Calculated properties

Q: What does transition-state theory on r2SCAN+rVV10 give for the reaction O-H* + Hf(MeCp)2Me(OMe) → O-Hf(MeCp)2Me* + MeOH (Hf(MeCp)2Me(OMe) = methoxo(methyl)bis(methylcyclopentadienyl)hafnium) at a full inhibitor layer of trimethoxy(propyl)silane (bound by Si(nPr)(OMe)3 + H* → SiC5H13O2* + CH4O; 2.5 per nm²), less one molecule per cell, on amorphous HfO₂ with 6.7 OH/nm² (at a gas pressure of 10 Pa, in a 1.19 nm² simulation cell) (remark: not checked against measurements; from a constrained structure, not a true saddle; one patch of a glass that a learned potential made; the products lie above the transition state; the separated products may be too high; with estimated vibrations)?
A: The log10 of the net rate per site in s⁻¹ at 150 °C, ignoring competing reactions is -12.2, the log10 of the net rate per site in s⁻¹ at 250 °C, ignoring competing reactions is -10.1 and the log10 of the net rate per site in s⁻¹ at 350 °C, ignoring competing reactions is -9.0.

Task: estimate the r2SCAN meta-GGA result for a Ga atom (bonded to 4 O; 3.90 Å from the defect) at an O vacancy (charge +2; the missing O was bonded to 2 Ga and 2 Zn; nearest metals Zn at 2.1 Å, Ga at 2.3 Å, Ga at 2.4 Å, Zn at 2.4 Å and Ga at 2.9 Å) in amorphous InGaZnO₄ with a low mass density of 5.53 g cm⁻³ (remark: not checked against measurements; a learned potential made the glass; without the cell's charged background, about 0.2 eV higher per unit of positive charge; with the core hole its sign may differ).
Answer: initial-state Ga 1s core-level shift (CLS) from the mean Ga binding energy in the defect-free film 0.29 eV and Ga 1s BE shift (initial state only, same atom, defective minus pristine) 0.28 eV